Q: What does PBEsol give for GaVO4 (Fd-3m)?
A: The V/N is 11.5 Å^3/atom.